| crystal | space group | case | method | remark | result |
|---|---|---|---|---|---|
| am-InGaZnO4 | - | Zn atom (bonded to 4 O; to 5 O without the defect; 2.77 Å from the defect) at an O vacancy holding two H (charge +2; as one H on metal and a hydroxyl; the missing O was bonded to 3 In and 1 Ga; nearest metals In at 2.1 Å, In at 2.2 Å, Ga at 2.3 Å, In at 2.4 Å and Ga at 3.4 Å) | HSE06 on r2SCAN geometries | such values missed their lab check; a learned potential made the glass | nuclear quadrupole coupling constant C_Q of ⁶⁷Zn -18.7 MHz |
| adlayer of dmap on Si-terminated NiSi2(111) | - | 1.15 nm² cell, dmap: 1-dimethylamino-2-propoxide | optB88-vdW//rev-vdW-DF2 | not checked against measurements; the surface itself rearranges; a forced packing, past saturation | adsorbate formation energy, averaged over the adlayer at 6.1/nm², with respect to CH4(g), H2O(g), NH3(g) and H2(g) 4.63 eV |
| SiH4 adsorbate on a clean GaAs(110) substrate | - | molecular adsorption, coverage 0.74 nm⁻² | r2SCAN+rVV10 | - | shortest H-Ga bond length between adsorbate and surface 2.10 Å; largest change in Si–H bond distance upon adsorption 0.028 Å |
| HF adsorption complex on hydroxylated m-HfO2(-111) (2.3 terminal OH/nm², 2.3 bridging OH/nm², 2.3 H2O/nm²) | - | molecular adsorption, coverage 0.76 nm⁻² | r2SCAN+rVV10 | at best metastable, as a reacted form is lower in r2SCAN+rVV10 | smallest H-acceptor separation among adsorbate-donated F-H···O hydrogen bonds 1.44 Å; largest change in F–H bond distance upon adsorption 0.077 Å |
| 4H-SiC | - | indium replacing silicon (In_Si), hexagonal Si site, spin moment 1 μB in charge state 0 and 0 μB in charge state -1 | DD-r2SCAN | such values missed their lab check | vertical photoluminescence energy for electron capture at charge 0 2.63 eV; E_abs for electron photoemission to the conduction band from q = -1 (vertical) 3.21 eV; vertical emission energy for radiative capture of a hole by the defect in charge state -1 0.29 eV; Franck-Condon photoionization energy for hole release from charge 0 0.88 eV |
| amorphous In-Ga-Zn oxide (In:Ga:Zn = 5:1:3) | - | In atom (bonded to 5 O; 3.67 Å from the defect) at an O vacancy holding one H (charge +1; as H on metal; the missing O was bonded to 3 In and 1 Zn; nearest metals In at 2.0 Å, In at 2.2 Å, Zn at 2.2 Å, In at 2.7 Å and In at 3.5 Å) | HSE06 on r2SCAN geometries | such values missed their lab check, which had only other elements; a learned potential made the glass | ¹¹⁵In C_Q -168 MHz |
| C | Fd-3m | Ni on C's site, charge -1, 3 unpaired electrons, no free-carrier scattering, 1e20 defects/cm³ | HSE06 (partly with r2SCAN force constants) + T-matrix and Boltzmann transport | the same calculation in r2SCAN missed its lab check on dopants that give free carriers; leaves out scattering by the defect's spin or reorientation; from a small supercell, whose images affect the defect strongly | κ_L at 200 K 1130 W/(m·K); κ_L at 400 K 569 W/(m·K); κ_L at 600 K 483 W/(m·K) |
| Si–Si bond rupture in aqueous medium with OH⁻ as the etching species (silicon represented by the cluster Si(OH)3–SiH3) | - | plus 6 explicit H2O, etchant conc. 1 M, proceeding associatively | r2SCAN-D4/SMD//B3LYP-D4 | this method missed its lab check; the change with temperature is unreliable | log10 of the Eyring rate constant per bond (s⁻¹) at 80 °C and 1 M etchant 4.2 |